DFT results

Formula & Case & Functional & Maximum O-V-O angle [°] \\
\hline
gaseous VH(OEt)3 & name: triethoxohydridovanadium & ωB97X-D3(BJ) & 121 \\